Calculated properties

We ran r²SCAN+rVV10 on an isolated slab with 5 metal-atom layers built from bulk ferroelectric Pca21 ZrO2 in the (111) orientation (polar axis c, with 4 H2O taken up on each face per 46 Å² cell) (remark: not checked against measurements) and found that its percent change in the distance between cation planes 2 and 3 with respect to the bulk (counting from the positively polarized surface) is 0.8 %, its percent change in the distance between cation planes 3 and 4 with respect to the bulk (counting from the positively polarized surface) is 0.8 % and its percent change in the distance between cation planes 4 and 5 with respect to the bulk (counting from the positively polarized surface) is 0.1 %.